DFT results

| crystal | symmetry | system | functional | remark | result |
|---|---|---|---|---|---|
| a single Co adatom on Cu(111) with Pb in a quarter of its top layer | - | - | PBEsol | the same calculation in r2SCAN+rVV10 missed its lab check on metal adatoms; the added element's arrangement is assumed | adsorption energy relative to the free atom (negative = bound) -3.701 eV |
| HfZrO4 | Pc | Sc on Hf's site next to a vacancy of O, on the O site with 2 Hf + 2 Zr neighbours at a mean 2.19 Å, net spin 0 μB at charge -1 and 1 μB at charge -2 | HSE06 + one-dimensional multiphonon theory | the pair isn't bound at some charges; such values missed their lab check badly, and real capture can be far faster | direct MPE electron capture cross section at 300 K (initial charge -1) 5.3e-17 cm²; direct MPE electron capture cross section at 150 K (initial charge -1) 1e-17 cm²; direct MPE electron capture cross section at 450 K (initial charge -1) 1.2e-16 cm²; nonradiative electron capture coefficient at 300 K, direct multiphonon emission, for a center initially in charge state -1 4.6e-10 cm³/s; thermal activation energy of σn near 300 K, electron capture at q = -1 0.06 eV |
| HBr adsorbed on the hydroxylated (1-102) surface of α-Al2O3 carrying 4.1 terminal and 4.1 bridging OH per nm² | - | coverage 0.82 per nm², reacted: split into Br (on Al) and H (on O), 1 Br-H bond opened | ωB97M-V//r2SCAN+rVV10 | not checked against measurements; other products may be lower | ΔE_ads, reactive, from the gas phase (exothermic < 0) -2.09 eV |
| SnS-type SnSe monolayer | - | at -1% biaxial strain, in a form that is relaxed from a start with the two planes slid opposite ways, and the metals close together between the chalcogens, on the polar form's lattice | PBEsol | not checked against measurements; it has no polar well | total-energy difference E − E(polar) 321.98 meV per 4-atom cell |
| GaSb (F-43m) with Mg on 1.56% of the Ga sites (2.7×10²⁰ cm⁻³) | - | periodic array of neutral dopants, at the undoped r2SCAN+rVV10 lattice, no spin-orbit coupling | LAK on r2SCAN geometries | the same calculation in HSE06 missed its lab check | absorption-edge blueshift 0.312 eV; hole Drude effective mass 0.320 m_e; bare plasma frequency ωp 1.09 eV |
| HfSiO4 | I41/amd | F on O's site next to F on O's site, charge +1, spin 1/2, about C2 symmetry, nucleus: O with 1 Si at 1.63 Å and 2 Hf at 2.13 to 2.31 Å, 3.22 Å from the atom with the most spin, mean of 2 alike | DD-PBE0 on HSE06 geometries | this charge is never the stable one | isotropic ¹⁷O HFCC -5.34 MHz; anisotropic ¹⁷O hyperfine coupling constant b (A∥ = a + 2b) -1.28 MHz; N↑ − N↓ in the atom's Voronoi cell 0.014 electrons |
| one Ni interstitial in porous carbon-doped oxide (SiCOH) with a methyl-to-Si ratio of 2/3 | - | ground-state site in each structural model, averaged over models | HSE06 on r2SCAN geometries | not checked against measurements; the glass is a bond-switching model | transition level ε(2+/+) measured from the VBM 1.65 eV; transition level ε(+/0) measured from the VBM 4.61 eV; transition level ε(0/-) measured from the VBM 5.49 eV |
| amorphous ternary oxide containing indium and gallium in a mole ratio of 1 to 1 | - | In atom (neighbours O at 2.04, 2.07 and 2.20 Å; nearest metal Ga at 3.03 Å; 1.58 Å from the defect) with the most spin in its sphere at an O vacancy with one H 3.2 Å away (charge 0; as H on metal; the missing O was bonded to 1 In and 2 Ga; the metals nearest to the vacant site are In at 1.6 Å, Ga at 2.0 Å, Ga at 2.7 Å, Ga at 3.5 Å and In at 3.7 Å) | r2SCAN | not checked against measurements; a learned potential made the glass; this method's Ga and In couplings were 30 to 70% too small in two measured radicals; the isotropic part lacks core polarization; this form is never the stable one in HSE06 | isotropic hyperfine interaction with the indium-115 nucleus 4876 MHz; principal ¹¹⁵In hyperfine coupling constant of least magnitude 4763 MHz; ¹¹⁵In HFCC (intermediate-magnitude principal component) 4766 MHz; ¹¹⁵In hyperfine coupling tensor principal component (largest in magnitude) 5099 MHz |
| monoclinic ZrO2 | P21/c | N_O–F_i pair, charge -1, spin 1/2, on the O site with 3 Zr at a mean 2.09 Å, about C1 symmetry, nucleus: Zr with 6 O at 2.08 to 2.32 Å, 1 N at 2.12 Å and 1 F at 2.28 Å, 2.12 Å from the atom with the most spin | HSE06 | this charge is never the stable one; the isotropic part is numerically unsure by about 3 MHz; the isotropic part lacks core polarization | isotropic component of the ⁹¹Zr hyperfine tensor -6.08 MHz |
| AlN(10-10), with one OH on each top Al and one H on each top N | - | etch step *Al + *OH + HF(g) + NH3(g) → *Al-F + H2O(g) + NH3(g) (HF turning OH into H2O, with NH3 as the proton's relay), 0.93 nm² cell | r2SCAN+rVV10 | the surface is metastable, as it has a lower form | calculated Eg of the thin slab before reaction, surface states included 5.09 eV; calculated band gap Eg of the thin slab after reaction (surface states included, any gas-phase product removed) 5.11 eV |
| uncovered Pt(111) surface | - | reaction InMe3 → InMe2* + Me* (dissociative adsorption), A = 1.07 nm² per surface cell | r2SCAN+rVV10 | this method missed its lab check on barriers; no saddle was found | reaction barrier referenced to the starting point of the path 0.00 eV |
| elementary step *WOF4 + *Si(CH3)3 → *WOF3 + *SiF(CH3)3 on the W(110) surface | - | - | harmonic transition-state theory on RPBE//rev-vdW-DF2 | the path may rise further; a lower minimum lies just before the saddle; only an estimate, as no saddle converged; further bonds break past the saddle | log10 k_fwd (s⁻¹ per site, unit coverages) at 200 °C -2.4; log10 k_fwd (s⁻¹ per site, unit coverages) at 300 °C 0.3; log10 k_fwd (s⁻¹ per site, unit coverages) at 400 °C 2.1 |